Q: What does DFT-PBE give for the (11-20) surface of rhombohedral CsSbF6 (space group R-3, No. 148) (12.2 Å thick)?
A: The surface energy is 0.1 J/m².